GeSe5Sr4 (I4) by r²SCAN -> formation energy -1.90 eV per atom